DFT results

The (0001) face of InGaZnO$_4$ (#160) (cation-ordered R3m structure, 17.2 Å slab, relaxed in the 1×1 cell, cut between atomic planes 1.96 Å apart, with O outermost on one side and Ga and O on the other) was studied in r²SCAN (remark: a lower structure may be missing; may depend on the slab's thickness), where its work function Φ (on the side cut with O outermost) equals 7.1 eV and its work function Φ (on the side cut with Ga and O outermost) equals 3.1 eV.